Simulation summary

(110)-oriented orthorhombic Ru₂CoNi surface [No. 47], 8.4 Å film
functional: PBE
remark: doubtful: it includes the strain energy of another functional's geometry
surface energy: 2.27 J/m2

AgAl [P-6m2], (11-20) surface, 10.4 Å film
functional: PBE
surface energy: 0.83 J/m2

(110)-oriented tetragonal AuIn surface [No. 123], 15.6 Å film
functional: PBEsol
surface energy: 0.49 J/m2

(010)-oriented monoclinic zirconium oxide surface, 7.9 Å film
functional: PBE
surface energy: 2.18 J/m2
lab value: ZrO2 (monoclinic, P21/c): mean surface energy 3.4 J/m² (surface enthalpy, anhydrous surface, averaged over facets, calorimetry on nanoparticles)

CuO [P42/mmc], (101) surface, 5.0 Å film
functional: PBEsol
surface energy: 0.64 J/m2

(101̄0)-oriented hexagonal WCu₅ surface [No. 182], 7.8 Å film
functional: PET-OMat-S (machine-learned potential)
surface energy: 2.08 J/m2

(110)-oriented 3C-gallium(III) phosphide surface, 3.9 Å film
functional: PET-OMat-S (machine-learned potential)
surface energy: 0.58 J/m2
lab value: surface energy 1.9 J/m² (zinc-blende, (110) face)

tetragonal lanthanum silver oxysulfide (LaAgOS) [No. 129], (100)-oriented surface, 16.4 Å film
functional: PBE
surface energy: 0.78 J/m2

BaHg [Pm-3m], (110) surface, 14.4 Å film
functional: r2SCAN
remark: doubtful: it includes the strain energy of another functional's geometry
surface energy: 0.47 J/m2

(100)-oriented tetragonal ThRu₂Ge₂ surface [No. 139], 8.5 Å film
functional: PBEsol
surface energy: 2.04 J/m2

(100)-oriented orthorhombic Ag₂NiSn surface [No. 31], 9.1 Å film
functional: SevenNet-l3i5 (machine-learned potential)
surface energy: 0.77 J/m2

(010)-oriented orthorhombic SnSi₂CGe₂ surface [No. 44], 7.8 Å film
functional: PBEsol+D3(BJ)
remark: doubtful: it includes the strain energy of another functional's geometry
surface energy: 1.27 J/m2

(100)-oriented tetragonal KMgSb surface [No. 129], 4.8 Å film
functional: vdW-DF-cx
remark: doubtful: it includes the strain energy of another functional's geometry
surface energy: 0.54 J/m2

(112̄0)-oriented rhombohedral V₂CSi surface [No. 166], 8.6 Å film
functional: PBEsol
surface energy: 2.62 J/m2

(112̄0)-oriented rhombohedral K₄ZnP₂ surface [No. 166], 8.4 Å film
functional: PET-OMat-S (machine-learned potential)
surface energy: 0.28 J/m2

HfTiSi4 [F222], (110) surface, 6.3 Å film
functional: PBE
remark: doubtful: it includes the strain energy of another functional's geometry
surface energy: 2.22 J/m2

(112̄0)-oriented rhombohedral Ti₂CN surface [No. 166], 9.0 Å film
functional: MACE-MPA-0 (machine-learned potential)
surface energy: 3.14 J/m2

TiW [Cmmm], (100) surface, 11.0 Å film
functional: SevenNet-l3i5 (machine-learned potential)
surface energy: 2.75 J/m2

(112̄0)-oriented trigonal AlB₂P₃ surface [No. 156], 3.4 Å film
functional: r2SCAN
remark: doubtful: it includes the strain energy of another functional's geometry
surface energy: 0.71 J/m2

(100)-oriented matlockite-type barium hydride chloride surface, 8.8 Å film
functional: PET-OMAD-S (machine-learned potential)
surface energy: 0.45 J/m2

(110)-oriented cubic HfNF surface [No. 216], 16.3 Å film
functional: PW91
remark: doubtful: it includes the strain energy of another functional's geometry
surface energy: 0.97 J/m2

(110)-oriented orthorhombic RePtS₂Te₂ surface [No. 44], 15.3 Å film
functional: PBE
remark: doubtful: it includes the strain energy of another functional's geometry
surface energy: 0.42 J/m2

trigonal cerous oxide (Ce₂O₃) [No. 164], (0001)-oriented surface, 11.9 Å film
functional: PET-OMat-S (machine-learned potential)
surface energy: 0.63 J/m2

(100)-oriented tetragonal CoNiAl₂ surface [No. 139], 6.1 Å film
functional: EAM (force field)
surface energy: 2.38 J/m2